Computed values

With r²SCAN, we obtain for RuSi<sub>3</sub>W<sub>2</sub> [P1] an atomic volume of 13.9 Å^3/atom.